DFT results

crystal; symmetry; system; theory; E_vac − EF [eV]
Co2GeSi; P21; (001) surface, 8.9 Å film; DFT-PBE; 4.4